{"compound": "SrRh₄Si₃", "space_group": "No. 123", "system": "neutral Si-on-Rh antisite, 32-atom supercell", "method": "r2SCAN", "mean radial shift ⟨Δr⟩ of the defect's first neighbours (negative if inward) [Å]": 0.177, "maximum change in position of a host atom [Å]": 0.256}
{"compound": "CaMg₂Au₂", "space_group": "No. 139", "system": "Hf substitutional on Ca, 1 of 5 replaced", "method": "MACE-MPA-0 (machine-learned potential)", "substitution energy E_sub [eV]": 1.95}
{"compound": "Al3BNP3", "space_group": "Cm", "system": "(010) surface, 7.0 Å film", "method": "HSE12", "calculated direct gap Eg,dir [eV]": 2.226}
{"compound": "B2 VRu", "space_group": "Pm-3m", "system": "Cu substituting for V, 1 in 16", "method": "PBEsol", "N(E) within ~0.4 eV of EF [states/eV per atom]": 1.281}
{"compound": "Bi₃TeSe₃", "space_group": "No. 11", "system": "(010)-oriented surface, film thickness 4.0 Å", "method": "HISS", "remark": "doubtful: this k-mesh is coarse for a metal", "electron work function [eV]": 4.60}
{"compound": "scheelite-type BaMoO4", "space_group": "I41/a", "system": "Lu substituting for Mo, 1 in 4", "method": "PBEsol", "c [Å]": 12.56, "average bond length at the dopant site (4 nearest neighbors) [Å]": 2.105, "volume change per atom [%]": -0.176}
{"compound": "Ba₄SbS₂", "space_group": "No. 63", "method": "r2SCAN", "calculated band gap [eV]": 0.00}
{"compound": "Ba₂TiMnSe₆", "system": "thin film exposing the (10-10) face, ~12 Å thick, outermost Se replaced by S", "method": "HSE06", "IP [eV]": 4.25}